monoclinic Ga₂Al₃P₅ (space group No. 8), V_Ga⁰ defect (site 1 of 2), 30-atom cell; r2SCAN0 (remark: doubtful: the moment doesn't fit the electron count, so bands are partly filled on this k-mesh); calculated width of the largest electronic gap close to E_F 1.083 eV; calculated HOMO-LUMO energy gap ΔE_HL 0.000 eV; net spin magnetic moment per cell 2 Bohr magnetons; largest atomic spin magnetic moment 0.330 Bohr magnetons